DFT results

lithium scandium fluoride Li3ScF6 (R-3), NSP calculation / r2SCAN / density: 2.85 g/cm^3 / cohesive energy: 5.00 eV per atom
La2SbBr2 (P-3m1) / r2SCAN+rVV10 / density: 5.36 g/cm^3 / energy above the convex hull of competing phases: 11 meV atom⁻¹ / cohesive energy: 4.71 eV per atom / density of states at the Fermi level: 0.38 per eV per atom
lithium superoxide (I4/mmm) / optB86b-vdW / density: 2.11 g/cm^3 / energy above the convex hull of competing phases: 104 meV atom⁻¹
Cu2ZrCl6 (C2) / r2SCAN+D4 / density: 3.49 g/cm^3 / energy above the convex hull of competing phases: 11 meV atom⁻¹
CaZn2Ga2 (I4/mmm) / PBEsol / density: 5.59 g/cm^3 / density of states at the Fermi level: 0.33 per eV per atom
Ti3Ag7Ga2 intermetallic (P4/mmm) / r2SCAN+rVV10 / density: 8.80 g/cm^3 / energy above the convex hull of competing phases: 45 meV atom⁻¹ / cohesive energy: 3.76 eV per atom / density of states at the Fermi level: 0.50 per eV per atom
Mg2AuGa intermetallic (Fm-3m) / r2SCAN / density: 7.32 g/cm^3 / cohesive energy: 2.78 eV per atom / density of states at the Fermi level: 0.311 per eV per atom
manganese trichloride (R-3c) / r2SCAN+rVV10 / density: 3.17 g/cm^3 / energy above the convex hull of competing phases: 71 meV atom⁻¹ / cohesive energy: 3.19 eV per atom
natisite-type Na2TiGeO5 / r2SCAN / density: 3.61 g/cm^3 / energy above the convex hull of competing phases: -12 meV atom⁻¹ / cohesive energy: 5.21 eV per atom; vs lab value: density 3.56 g/cm³ (single crystal, X-ray density, X-ray diffraction)
Sr2SbBr (R-3m) / r2SCAN / density: 4.23 g/cm^3 / energy above the convex hull of competing phases: 31 meV atom⁻¹
K2AlSi (P4/nmm) / r2SCAN / density: 1.39 g/cm^3 / energy above the convex hull of competing phases: 37 meV atom⁻¹ / cohesive energy: 2.57 eV per atom / density of states at the Fermi level: 0.36 per eV per atom
CsCuO2 (Cmcm) / r2SCAN+rVV10 / density: 4.65 g/cm^3 / energy above the convex hull of competing phases: 11 meV atom⁻¹ / cohesive energy: 3.81 eV per atom
rubidium scandium telluride RbSc3Te5 (C2/m), NSP calculation / r2SCAN+rVV10 / density: 4.92 g/cm^3 / cohesive energy: 4.35 eV per atom
AlSbF6 (R-3) / r2SCAN / density: 4.03 g/cm^3 / cohesive energy: 4.49 eV per atom
BiPaO4 (P4/nmm) / r2SCAN / density: 10.05 g/cm^3 / energy above the convex hull of competing phases: 39 meV atom⁻¹ / cohesive energy: 6.14 eV per atom
actinium cobalt aluminum oxide Ac2CoAlO6 (Fm-3m) / r2SCAN+U / density: 9.17 g/cm^3 / energy above the convex hull of competing phases: 7 meV atom⁻¹
Pb2HgO2F2 (C2/m) / rev-vdW-DF2 / density: 8.27 g/cm^3
niobium tungsten boride NbWB2 (Amm2) / r2SCAN / density: 11.44 g/cm^3 / energy above the convex hull of competing phases: -11 meV atom⁻¹ / cohesive energy: 7.33 eV per atom / density of states at the Fermi level: 0.36 per eV per atom
LiBe2BS4 (I-4) / r2SCAN / density: 2.35 g/cm^3 / energy above the convex hull of competing phases: 77 meV atom⁻¹ / cohesive energy: 4.39 eV per atom
Sc2Mg2Cd3Zn intermetallic (P-4m2) / r2SCAN / density: 5.59 g/cm^3 / energy above the convex hull of competing phases: 13 meV atom⁻¹ / cohesive energy: 2.30 eV per atom / density of states at the Fermi level: 0.33 per eV per atom
RuBe2 (P-62m) / r2SCAN / density: 6.94 g/cm^3 / cohesive energy: 5.06 eV per atom / density of states at the Fermi level: 0.099 per eV per atom
lithium titanium silicate (Pmn21) / r2SCAN / density: 3.11 g/cm^3 / cohesive energy: 5.92 eV per atom
SnO (C2/c) / optB86b-vdW / density: 5.28 g/cm^3 / energy above the convex hull of competing phases: 48 meV atom⁻¹; vs lab value: SnO (tP4, P4/nmm): density 6.45 g/cm³
cubic perovskite cesium trichlorostannate / r2SCAN+rVV10 / density: 3.53 g/cm^3 / energy above the convex hull of competing phases: 27 meV atom⁻¹ / cohesive energy: 3.33 eV per atom; vs lab value: CsSnCl3 (monoclinic, P21/c): density 3.45 g/cm³ (single crystal, directly measured density)